DFT (r2SCAN) run on FeZn(110) surface (P4/mmm, #123) finished: workfunction = 4.37 eV
DFT (r2SCAN) run on FeCrTeO6(110) surface (P-421m, #113) finished: ionisation energy = 6.78 eV